With r2SCAN0, we obtain for YScAlN3 [P2/m, No. 10] (remark: doubtful) a theoretical band gap of 2.42 eV.